DFT results

ωB97M-V//PBE0-D3(BJ) gives the gas-phase reaction La(NHMe)3 → LaH(NHMe)2 + HN=CH2 (remark: not checked against measurements) a reaction enthalpy at 298 K of 199.3 kJ/mol, a Gibbs energy of reaction at 298 K and 1 bar of 151 kJ/mol, a Gibbs energy of reaction at 500 K and 1 bar of 117 kJ/mol and a Gibbs energy of reaction at 700 K and 1 bar of 82 kJ/mol.
rev-vdW-DF2//PBE0-D3(BJ) predicts that the gas-phase reaction CoH(PF3)4 → Co(PF3)4 + H (remark: not checked against measurements) has a reaction enthalpy at 298 K of 305.7 kJ/mol.
CCSD(T)//ωB97X-D3(BJ) gives the gas-phase ligand-exchange reaction In(CH3)3 + AlH(CH3)2 → InH(CH3)2 + Al(CH3)3 (remark: not checked against measurements) a reaction enthalpy at 298 K of -18.7 kJ/mol.
PBE0-D3(BJ)//ωB97X-D3(BJ) gives the gas-phase ligand-exchange reaction Rh(CH2CHCH2)3 + SiH2Cl2 → RhH(CH2CHCH2)2 + SiHCl2CH2CHCH2 (remark: not checked against measurements) a reaction enthalpy at 298 K of 3.5 kJ/mol.
ωB97M-V//ωB97X-D3(BJ) predicts that the gas-phase ligand exchange AlH(CH3)2 + SiH2I2 → AlH(CH3)I + SiH2ICH3 (remark: not checked against measurements) has a reaction enthalpy at 298 K of -85.8 kJ/mol, a Gibbs energy of reaction at 100 °C and 1 bar of -87.6 kJ/mol, a Gibbs energy of reaction at 200 °C and 1 bar of -88.6 kJ/mol, a Gibbs energy of reaction at 300 °C and 1 bar of -89.6 kJ/mol and a Gibbs energy of reaction at 400 °C and 1 bar of -90.7 kJ/mol.
ωB97M-V//PBE0-D3(BJ) predicts that the gas-phase reaction InMe2(dmp) + HF → InMeF(dmp) + CH4 (dmp: 3-dimethylaminopropyl) (remark: not checked against measurements) has a reaction enthalpy at 298 K of -127.6 kJ/mol, a Gibbs energy of reaction at 298 K and 1 bar of -126 kJ/mol, a Gibbs energy of reaction at 500 K and 1 bar of -125 kJ/mol and a Gibbs energy of reaction at 700 K and 1 bar of -123 kJ/mol.
ωB97M(2)//PBE0-D3(BJ) predicts that the gas-phase reaction Rh(CH2CHCH2)(CO)2 → Rh(CO)2 + CH2CHCH2 (remark: not checked against measurements) has a reaction enthalpy at 298 K of 352.8 kJ/mol.
RPBE//PBE0-D3(BJ) predicts that the gas-phase reaction P(CH3)3 → P(CH3)2 + CH3 has a reaction enthalpy at 298 K of 268.9 kJ/mol.
PW6B95-D3(BJ)//ωB97X-D3(BJ) gives the gas-phase reaction Hf(MeCp)2(CH3)2 + HOSiH2OSiH2OH → Hf(OSiH2OSiH2OH)(MeCp)2(CH3) + CH4 (second reactant: a molecular model of a pair of neighbouring silanols; surface modeled: silica) (remark: not checked against measurements) a reaction enthalpy at 298 K of -217.1 kJ/mol.
ωB97M-V//PBE0-D3(BJ) predicts that the gas-phase reaction HfH4 + H2S → HfH3(SH) + H2 (remark: not checked against measurements) has a reaction enthalpy at 298 K of -138.4 kJ/mol, a Gibbs energy of reaction at 298 K and 1 bar of -138 kJ/mol, a Gibbs energy of reaction at 500 K and 1 bar of -139 kJ/mol and a Gibbs energy of reaction at 700 K and 1 bar of -141 kJ/mol.
PBE0-D3(BJ) predicts that the gas-phase reaction Ge(NEt2)4 + HF → GeF(NEt2)3 + HNEt2 (remark: not checked against measurements) has a reaction enthalpy at 298 K of -70.2 kJ/mol and a reaction entropy at 298 K and 1 bar of 64 J/(mol K).
RPBE//PBE0-D3(BJ) predicts that the gas-phase reaction AlH2F → AlHF + H (remark: not checked against measurements) has a reaction enthalpy at 298 K of 322.2 kJ/mol.